formula, system, functional, remark, result
amorphous phase of In-Ga-Zn-O with 2:3:1 cation stoichiometry, hydroxyl's H at interstitial H (charge +1), HSE06 on r2SCAN geometries, "such values missed their lab check, which had only other elements; a learned potential made the glass; some sites aren't minima in HSE06; some sites include a lasting rearrangement of the glass", "magnitude of the ²H quadrupole coupling constant C_Q (e²qQ/h), mean of 6 sites whose O bonds to 3 In 0.238 MHz; arithmetic mean of the ²H C_Q magnitudes at the 9 sites where the O carrying the H is bound to 1 In and 1 Ga 0.234 MHz; arithmetic mean of the ²H C_Q magnitudes at the 3 sites where the O carrying the H is bound to 1 In and 2 Ga 0.218 MHz; size of the quadrupole coupling C_Q of ²H (mean over the 4 sites where its O is bonded to 1 In, 1 Ga and 1 Zn) 0.238 MHz"
gaseous GeH2I, name: iodogermyl radical, binary-encounter-Bethe (BEB) theory on Hartree-Fock orbitals with an ωB97M-V threshold, this method missed its lab check, peak total electron-impact ionisation cross-section 9.84 Å²